Simulation summary

We ran PBEsol on AlIn3N2PSb [No. 8] (remark: doubtful: the cell and its end members may not have kept one structure) and found that its mixing energy relative to In3AlN2P2 and In3AlN2Sb2 in the Cm structure is 34.28 meV atom⁻¹.